Computed values

bare GaN(10-10), ordered monolayer of the thiol C7H8S (R-SH → RS* + H*, R = benzyl, H* on a surface anion), 2.43 molecules per nm², 2 per cell by optB88-vdW on rev-vdW-DF2 geometries (remark: not checked against measurements) => reaction energy per molecule (from the uncoated surface and the gas, negative if favourable) -3.36 eV
HfO$_{4}$Zr in Pc, Sc$_{Hf}$–F$_{O}$ pair, polar orthorhombic phase, Hf and Zr in alternate (001) planes, charge -1, spin 1/2, on the O site with 2 Hf and 1 Zr at a mean 2.11 Å, about C1 symmetry, nucleus: Zr with 6 O at 2.08 to 2.27 Å and 1 F at 2.34 Å, with the most spin by r²SCAN on HSE06 geometries (remark: not checked against measurements; the sign means little, as η is near 1) => quadrupole coupling eQVzz/h of ⁹¹Zr -39.8 MHz
a-InZnO (In:Zn = 1:5), In atom (bonded to 6 O; 2.74 Å from the defect) at interstitial H (charge +1; as a hydroxyl; nearest metals Zn at 2.3 Å, Zn at 2.4 Å, In at 2.5 Å, In at 2.7 Å and Zn at 2.9 Å) by LAK on r²SCAN geometries (remark: such values missed their lab check, which had only other elements; a learned potential made the glass) => quadrupole coupling C_Q of ¹¹⁵In -234 MHz
zincite (ZnO), K replacing Zn, -1 charge state, excluding phonon scattering by free carriers, isotropic average by r²SCAN + T-matrix and Boltzmann transport (remark: this method missed its lab check on dopants that give free carriers; the defect's scattering is probably a little low) => lattice thermal conductivity at 300 K (1e17 defects/cm³) 48.0 W/(m K), lattice thermal conductivity at 300 K (1e18 defects/cm³) 47.6 W/(m K), lattice thermal conductivity at 300 K (1e19 defects/cm³) 44.0 W/(m K), lattice thermal conductivity at 300 K (1e20 defects/cm³) 30.3 W/(m K), lattice thermal conductivity at 300 K (1e21 defects/cm³) 12.6 W/(m K)